Computed values

scalar-relativistic ωB97M-V predicts that the Co–Tc pair (neutral atoms, isolated) (energies in the center-of-mass system, collision at zero impact parameter, lowest state found) (remark: not checked against measurements) has a distance of closest approach (at 1 eV) of 1.781 Å, a distance of closest approach (at 3 eV) of 1.640 Å, a distance of closest approach (at 10 eV) of 1.423 Å, a distance of closest approach (at 30 eV) of 1.230 Å, a distance of closest approach (at 100 eV) of 1.006 Å and a distance of closest approach (at 300 eV) of 0.800 Å.
B2GP-PLYP-D3(BJ)//ωB97X-D3(BJ) gives the gas-phase ion-pair formation e⁻ + SnMe2(NH2)2 → SnMe2(NH2)⁺ + NH2⁻ + e⁻ (remark: not checked against measurements) a thermochemical threshold energy at 0 K of 8.69 eV.